* calcium hydroxybromide (P6₃mc): HSE06 hybrid DFT calculated band gap 5.59 eV
* wulfenite (lead molybdenum oxide): r2SCAN with independent particles and HSE06's gap, where absorption reaches 1 per μm (remark: by direct transitions alone, 0.14 eV above the indirect gap) photon energy at which absorption reaches 1 per μm 3.89 eV
* Li₂NiO₂ (P3̄m1): r2SCAN+U bulk modulus 129 GPa
* MoC2 (P63/mmc): r2SCAN+D4 volume 9.5 Å³/atom
* ordered Ge₀.₇₅Si₀.₂₅O₂ (Pmmm): HSE06 hybrid DFT calculated band gap 4.42 eV
* MgZnSi2P4 (Pc): r2SCAN+rVV10 calculated least direct gap 1.88 eV
* Li₂Rh (P6/mmm), spin-orbit: if heavy: r2SCAN meta-GGA resistivity at 300 K of a square wire 8 nm wide in r2SCAN, with any correction for spin-orbit coupling 2.9 μΩ cm
* Li₅ErO₄ (P2/c): r2SCAN meta-GGA volume 9.5 Å³/atom
* La₃YCr₄O₁₆ (P1): harmonic phonons (r2SCAN+U, with PBEsol+U's Born charges) lowest optical phonon at Γ (negative if imaginary) by r2SCAN+U 70 cm⁻¹, highest phonon at Γ without the LO shift by r2SCAN+U 880 cm⁻¹, lowest phonon among the waves that double the cell (negative if imaginary) by r2SCAN+U 48 cm⁻¹, most imaginary phonon (negative, or 0 if there is none) by r2SCAN+U 0 cm⁻¹, top of the phonon spectrum by r2SCAN+U 932 cm⁻¹, mean phonon frequency by r2SCAN+U 363 cm⁻¹
* V₂ReMn (P4/mmm): r2SCAN meta-GGA formation energy -0.30 eV/atom
* ZrTi₂Nb₄In (P4/mmm): r2SCAN meta-GGA magnetic moment 0.00 μB/atom
* Ti₂InC (P6₃/mmc), spin-orbit: if heavy: r2SCAN meta-GGA resistivity at 300 K of a square wire 8 nm wide in r2SCAN, with any correction for spin-orbit coupling 18.1 μΩ cm
* Cd2Se7O16 (P1), temperature: 300: HSE06 hybrid DFT lattice thermal conductivity in its best direction at 300 K by the Boltzmann equation in HSE06 0.70 W/(m K), mean lattice thermal conductivity with one isotope of each element at 300 K by the Boltzmann equation in HSE06 0.57 W/(m K), share of the heat-carrying phonons' scattering that is by four-phonon collisions at 300 K by the Boltzmann equation in HSE06 18.9 %, free path beyond which half of the heat is carried at 300 K by the Boltzmann equation in HSE06 5.8 nm, lattice thermal conductivity along a at 300 K by the Boltzmann equation in HSE06 0.50 W/(m K), lattice thermal conductivity along b at 300 K by the Boltzmann equation in HSE06 0.69 W/(m K)
* LiSb3O8 (P21/c): r2SCAN meta-GGA volume 11.1 Å³/atom
* barium hexatitanate (P1̄): r2SCAN meta-GGA formation energy -3.36 eV/atom
* K₄MgS₃ (C2/m): HSE06 hybrid DFT magnetic moment 0.00 μB/atom
* LiNb₃ (Pm3̄n): r2SCAN meta-GGA magnetic moment 0.00 μB/atom
* NaCaTmS3 (C2/m): HSE06 hybrid DFT (remark: 4f levels left out) calculated band gap 3.28 eV
* Mg2CdV2O8 (P21/c): r2SCANh calculated band gap 4.07 eV
* MnPdO₄ (P2₁2₁2), wavelength: 193: HSE06 with independent particles absorption coefficient at 193 nm on HSE06's bands 142.80 per μm, electronic permittivity by independent particles on HSE06's bands 8.35
* Hf₂Ir₄InSn (P4/mmm): DFT (PBEsol) density 16.98 g/cm³, energy above competing phases 35 meV/atom, states at Fermi level 0.28 per eV per atom
* HgMoAsPSe2 (P3m1): HSE06, on the structure from r2SCAN+rVV10 electronic permittivity in HSE06 14.30
* Ti6OsSi (Pm-3): r2SCAN meta-GGA magnetic moment 0.50 μB/atom
* ZnSiSb₂ (I4̄2d), temperature: 300: Boltzmann equation in r2SCAN mean lattice thermal conductivity at 300 K by the Boltzmann equation in r2SCAN 20.52 W/(m K), lattice thermal conductivity in its worst direction at 300 K by the Boltzmann equation in r2SCAN 19.78 W/(m K), ratio of the best direction's lattice thermal conductivity to the worst's at 300 K by the Boltzmann equation in r2SCAN 1.06, mean width of the phonons, as a share of their frequency, at 300 K by the Boltzmann equation in r2SCAN 0.54 %, share of the lattice thermal conductivity that is tunnelling between modes at 300 K by the Boltzmann equation in r2SCAN 0.64 %
* Y₂PaCo₂ (C2/c): DFT (PBEsol) magnetic moment 0.00 μB/atom
* Ge5SeS4 (R3m): r2SCAN meta-GGA magnetic moment 0.00 μB/atom
* Ru₂Si (Pnma): r2SCAN meta-GGA formation energy -0.40 eV/atom
* BaTb₂PdO₅ (Pnma): DFT (PBEsol) shear modulus 57 GPa, Young's modulus 146 GPa
* Ti4TaN5 (I4/m), spin-orbit: if heavy: Eliashberg theory (on r2SCAN's linear response, with PBEsol's spin-orbit correction) superconducting temperature by isotropic Eliashberg theory 15.5 K, superconducting temperature by anisotropic Eliashberg theory in r2SCAN, with any correction for spin-orbit coupling 15.4 K, electron-phonon coupling λ 0.92, logarithmic mean energy of the phonons that couple in r2SCAN, with any correction for spin-orbit coupling 27.2 meV, Sommerfeld coefficient γ in r2SCAN, with any correction for spin-orbit coupling 18.13 mJ/(mol K²), London penetration depth without defects in r2SCAN, with any correction for spin-orbit coupling 38 nm
* La₁₇Sc₁₅O₄₈ (P1̄): r2SCAN meta-GGA formation energy -3.80 eV/atom
* super-Cmcm indium monoantimonide(100) surface: r2SCAN+rVV10 surface energy 0.50 J/m2
* W2P4TeSe3 (Pm): HSE06 hybrid DFT calculated least direct gap 1.06 eV